DFT results

At the PBE level, willemite-II Si3N4 (space group I-43d) shows an energy relative to the P31c structure of 98.53 meV/atom.
At the PET-OMat-S (machine-learned potential) level, Ge3N4 (space group I-43d) shows an energy relative to the P31c structure of 63.48 meV/atom.
According to RPBE, β-Sn3N4 (space group P6_3/m) (remark: doubtful: it includes the strain energy of another functional's geometry) has an energy relative to the P31c structure of 1.89 meV/atom.